First-principles data

When the BaPtSiSr(11-20) surface [R3m] (thickness t = 6.4 Å) is calculated with HSE06, the work function is 2.66 eV.
We ran SOGGA on a (111) film of FeGa₆Y₂ (with a thickness of about 15 Å, orientation given in the ordered crystal's own axes) (remark: doubtful) and found that its work function is 4.16 eV.
When the NbTaVW(110) surface [F-43m] (thickness t = 6.7 Å) is calculated with r2SCAN+SOC, the work function is 4.79 eV.
When the (11-20) surface of NiAgCu3 [R3m] (7.8 Å film) is calculated with r2SCAN, the work function is 4.26 eV.
When the ordered In₀.₆Ga₀.₂Al₀.₂Sb(100) surface [Imm2] (thickness t = 6.8 Å) is calculated with PBEsol (remark: doubtful), the work function is 4.61 eV.
When the hexagonal O₈U₃(10-10) surface (thickness t = 17.6 Å) is calculated with PBEsol (remark: doubtful), the work function is 3.62 eV.
When the CaInLaZn(110) surface [F-43m] (thickness t = 5.3 Å) is calculated with HISS, the work function is 3.00 eV.
We ran r2SCAN+rVV10 on the Au₂NiZn(110) surface [P4mm] (thickness t = 8.1 Å) and found that its work function is 4.94 eV.
When the AsLa₂Se(001) surface [I4₁/amd] (thickness t = 12.1 Å) is calculated with r2SCAN+SOC (remark: doubtful), the work function is 2.59 eV.
We ran PBEsol on a sheet of HfNbS₂Te₂ [P2/m] (1 monolayer) and found that its work function is 4.77 eV.
We ran HSE06 on the Fe₄Sn₆Y(001) surface [I-42m] (thickness t = 14.1 Å) and found that its work function is 4.49 eV.
When the (100) surface of MoRu2Ni [Imm2] (8.1 Å film) is calculated with HSE06, the work function is 4.36 eV.
When the As₃Ba₂La₄N₂(101) surface [I4/mmm] (thickness t = 14.3 Å) is calculated with vdW-DF3-opt2, the work function is 2.26 eV.
We ran r2SCAN on the C₂MoU(001) surface [Pnma] (thickness t = 11.0 Å) and found that its work function is 4.80 eV.
We ran r2SCAN on a (100) film of PdSb₂Zr (with a thickness of about 8 Å, orientation given in the ordered crystal's own axes) and found that its work function is 4.44 eV.
We ran PBEsol on the (10-10) surface of Mn5Rh [P-62m] (11.3 Å film) (remark: doubtful: the cells may be in different spin or electronic states, so their differences needn't come from the stated change) and found that its work function is 4.39 eV.